Simulation summary

- ZrCrSi4C6 (Pmm2): mTASK density of states N(E) averaged over approximately E_F ± 0.4 eV 0.106 states/eV per atom, spin polarization near E_F 79.36 %, max. atomic spin moment m_s 2.265 μB